Simulation summary

| formula | case | theory | remark | segregation energy from the same sort of site in bulk TiSi2 (negative if bound) (most stable site) [eV] |
|---|---|---|---|---|
| B occupying Si sites at the (101) twin plane in C54 TiSi2 | 1.24 solute atoms per nm², with a the shortest axis and c the longest | RPBE | not checked against measurements | -0.67 |